{"formula": "orthorhombic RbCN", "sg": "Pmmn, No. 59", "xc": "vdW-DF-cx", "average electron effective mass [m0]": 1.16}
{"formula": "In2Ga2PSbAs2", "sg": "Pm", "xc": "r2SCAN meta-GGA", "remark": "doubtful: the gap is so narrow that the bands may be inverted", "average electron effective mass [m0]": 0.03}
{"formula": "cubic TaAlF₆", "sg": "Fm3̄m, No. 225", "xc": "r2SCAN+SOC", "remark": "doubtful", "average electron effective mass [m0]": 4.00}
{"formula": "tetragonal SrCdF₄", "sg": "I4₁/a, No. 88", "xc": "GGA-PBEsol", "average electron effective mass [m0]": 0.52}
{"formula": "monoclinic ordered In₀.₂Ga₀.₆Al₀.₂P", "sg": "Cm, No. 8", "xc": "r2SCAN meta-GGA", "remark": "doubtful", "average electron effective mass [m0]": 0.38}
{"formula": "tetragonal LiLuOS", "sg": "P4/nmm, No. 129", "xc": "mTASK", "average electron effective mass [m0]": 0.41}
{"formula": "monoclinic InGaAlSb₃", "sg": "Cm, No. 8", "xc": "vdW-DF-cx", "remark": "doubtful: the gap is so narrow that the bands may be inverted", "average electron effective mass [m0]": 0.02}
{"formula": "monoclinic ScLu₂AlO₆", "sg": "C2/m, No. 12", "xc": "GGA-PBEsol", "average electron effective mass [m0]": 0.54}
{"formula": "triclinic CsGeSeS₂", "sg": "P1, No. 1", "xc": "GGA-PBEsol", "remark": "doubtful", "average electron effective mass [m0]": 0.69}
{"formula": "monoclinic YWN₃", "sg": "Pm, No. 6", "xc": "GGA-PBEsol", "average electron effective mass [m0]": 0.27}
{"formula": "K2OsO2Br2Cl2", "sg": "Fmmm", "xc": "DFT-LDA", "remark": "doubtful", "average electron effective mass [m0]": 4.33}
{"formula": "rhombohedral Ca₃Al₂Se₆", "sg": "R3, No. 146", "xc": "r2SCAN+rVV10", "average electron effective mass [m0]": 0.31}
{"formula": "ZnHgS2", "sg": "P3m1", "xc": "r2SCAN+SOC", "average electron effective mass [m0]": 0.10}
{"formula": "tetragonal MgGa₂SnN₄", "sg": "I4̄2m, No. 121", "xc": "TASK", "average electron effective mass [m0]": 0.19}
{"formula": "TlNaCu2Se2", "sg": "P-3m1", "xc": "WC", "remark": "doubtful: the gap is so narrow that the bands may be inverted", "average electron effective mass [m0]": 0.05}
{"formula": "hexagonal TiSiO₄", "sg": "P6₃mc, No. 186", "xc": "SCAN", "average electron effective mass [m0]": 2.90}
{"formula": "tetragonal KRb₂F₃", "sg": "I4/mmm, No. 139", "xc": "r2SCAN meta-GGA", "average electron effective mass [m0]": 0.66}
{"formula": "rhombohedral MgAl₂HfO₆", "sg": "R3, No. 146", "xc": "r2SCAN meta-GGA", "average electron effective mass [m0]": 0.84}
{"formula": "tetragonal RbAgMgCl₄", "sg": "I4mm, No. 107", "xc": "HSE06 hybrid DFT", "average electron effective mass [m0]": 0.53}
{"formula": "tetragonal NaLiSeO₄", "sg": "I4̄, No. 82", "xc": "r2SCAN meta-GGA", "average electron effective mass [m0]": 0.66}
{"formula": "cubic Ba₂TlNbO₆", "sg": "Fm3̄m, No. 225", "xc": "GGA-PBEsol", "average electron effective mass [m0]": 0.33}
{"formula": "orthorhombic Ba₄SbBr₅", "sg": "Immm, No. 71", "xc": "GGA-PBEsol", "average electron effective mass [m0]": 0.43}
{"formula": "monoclinic Ba₂SrPbS₄", "sg": "P2/m, No. 10", "xc": "vdW-DF-cx", "remark": "doubtful", "average electron effective mass [m0]": 0.48}
{"formula": "RbY2TlS4", "sg": "P-6m2", "xc": "SCAN+rVV10", "remark": "doubtful", "average electron effective mass [m0]": 0.83}